rock-salt LiCl, sulfur dopant on a chlorine site, 1 in 27
functional: PBE+D4
remark: doubtful: it includes the strain energy of another functional's geometry
substitution energy: 3.4 eV

CdZnTe2 (space group P3m1), (11-20) surface, 9.0 Å film
functional: DFT-PBE
surface energy γ: 0.2 J/m^2

Hg3O2Cl2 (space group P21/c), (001) surface, 9.6 Å film
functional: PBE+D4
remark: doubtful: the cells may differ in a second way, such as a distortion that only some of them made, so their differences needn't come from the stated change
valence band maximum below the vacuum level: 6.9 eV

In₅P₃Sb₂(1 0 0) surface (space group Imm2), 4.3 Å film
functional: DFT-PBEsol
surface energy γ: 0.5 J/m^2

W₂SeS₃ (space group Cm)
functional: PBE+D3(BJ)
volume: 18 Å³ per atom

GeSi5N8 (space group Pm), neutral Si vacancy (site 3 of 5), 28-atom cell
functional: DFT-PBE
average displacement of first-nearest-neighbor atoms away from the defect site: 0.138 Å
maximum displacement of a host atom from its unrelaxed position: 0.182 Å

Cs4Au6S5 (space group P31m), neutral Au vacancy, 30-atom cell, from the pure elements
functional: DFT-PBEsol
defect formation enthalpy ΔHf: 1.2 eV

MoWS₄ (space group Cm), sheet, 2 layers
functional: DFT (LDA)
remark: doubtful
valence band maximum below the vacuum level: 5.6 eV

zinc-blende ZnS (space group F-43m), As substituting for S, 1 in 16
functional: DFT-PBE
remark: doubtful: it includes the strain energy of another functional's geometry
substitution energy: 2.6 eV

TaZrC₂(1 1 0) surface (space group P4/mmm), 6.8 Å film
functional: DFT-PBEsol
⟨dNN⟩: 2.217 Å
film thickness (nucleus to nucleus): 4.632 Å
shortest nearest-neighbor distance: 2.088 Å

WTiSi₄(0 1 0) surface (space group Amm2), 10.0 Å film
functional: PET-OMAD-S (machine-learned potential)
surface energy γ: 2.0 J/m^2

Cd2InGa3S8 (space group C2)
functional: DFT (LDA)
remark: doubtful: it includes the strain energy of another functional's geometry
enthalpy of mixing ΔH_mix from the Ama2 end members CdIn₂S₄ and CdGa₂S₄: -11.03 meV/atom

zinc-blende CdSe (space group F4̄3m)
functional: bond-order (force field)
frequency of the highest optical mode at Γ in the computed cell: 227.2 cm-1

Cs2SnI6 (space group Fm-3m), Ti substituting for Sn, 1 in 4
functional: DFT-PBE
cell parameter a: 11.99 Å
average nearest-neighbor distance at the 6-coordinate dopant site: 2.779 Å
relative change in volume per atom: -1.364 %

Ag5HgSn2 (space group Pm), As substituting for Sn (site 1 of 2), 1 in 8
functional: DFT (LDA)
remark: doubtful: it includes the strain energy of another functional's geometry
substitution energy: 0.4 eV

α-Si₃N₄, oxygen dopant on a nitrogen site (site 4 of 4), 1 in 16
functional: PBE+D3
remark: doubtful: it includes the strain energy of another functional's geometry
substitution energy: 1.6 eV